First-principles data

N3 Rh1 Sr3 (0001) (space group P63/m, no. 176), 13.1 Å film; r²SCAN; work function 2.85 eV
In3Se2 (space group R-3m), (10-11) surface, 10.5 Å film; r2SCAN+D4; work function 4.40 eV
Ca1 Cu1 Ru1 Si2 (100) (space group I-4m2, no. 119), 11.9 Å film; GGA-PBEsol; work function 4.03 eV
Ni1 Si1 Ta1 (10-10) (space group P-62m, no. 189), 5.3 Å film; r²SCAN; work function 3.98 eV